{"compound": "bare tungsten(110)", "system": "reaction [C2H5O]* + HfI4 → I* + [C2H5O]HfI3 at a full inhibitor layer of ethanol (bound by EtOH → C2H5O* + ½ H2; 6.7 per nm²), less one molecule per cell,, 10 Pa gas pressure, 1.48 nm² cell", "method": "transition-state theory on rev-vdW-DF2//r2SCAN+rVV10", "remark": "not checked against measurements; from a constrained structure, not a true saddle; the reference layer relaxed to a lower form; the top may be a constrained point on the way into the layer; with estimated vibrations", "log10 of the first-order rate constant for reaction of the adsorbed species, in s⁻¹, at 250 °C": -6.3}
{"compound": "monoclinic HfO2(001) (aminated, bridging NH2: 3.8 nm⁻², bridging OH: 3.8 nm⁻²)", "system": "reaction O-H* + HfCl4 → O-HfCl3* + HCl at a full inhibitor layer of butanethiol (bound by BuSH + NH2* → C4H9S* + NH3; 3.8 per nm²), 10 Pa gas pressure, 1.06 nm² cell", "method": "transition-state theory on HSE06-D3(BJ)//r2SCAN+rVV10", "remark": "not checked against measurements; from a constrained structure, not a true saddle; the slab has a lower form; the top is only an upper limit; the top may be a constrained point on the way into the layer; with estimated vibrations", "log10 of the first-order rate constant for reaction of the adsorbed species, in s⁻¹, at 250 °C": 7.7, "base-10 logarithm of the reactive sticking coefficient, 250 °C": -5.6}
{"compound": "OCH3-covered SiO2(101) in the α-cristobalite phase with an areal density of 4.9 OCH3/nm²", "system": "reaction MoOCl4 → MoOCl4* (with its Mo=O added across a bond of the surface's Si, which opens), 10 Pa gas pressure, 1.63 nm² cell", "method": "transition-state theory on ωB97M-V//r2SCAN+rVV10", "remark": "r2SCAN+rVV10 missed its lab check on sticking probabilities; with estimated vibrations", "log10 of the first-order rate constant for reaction of the adsorbed species, in s⁻¹, at 250 °C": -20.3}
{"compound": "bare ruthenium(0001)", "system": "reaction Hf(NMe2)4 → C8H23HfN4* + H* (by C-H scission; Hf(NMe2)4 = tetrakis(dimethylamido)hafnium) at a full inhibitor layer of butyltrihydroxysilane (bound by Si(nBu)(OH)3 → SiC4H11O3* + ½ H2; 5.1 per nm²), less one molecule per cell,, 10 Pa gas pressure, 1.57 nm² cell", "method": "transition-state theory on rev-vdW-DF2//r2SCAN+rVV10", "remark": "not checked against measurements; from a constrained structure, not a true saddle; the reference layer relaxed to a lower form; with estimated vibrations", "log10 of the first-order rate constant for reaction of the adsorbed species, in s⁻¹, at 250 °C": -16.9}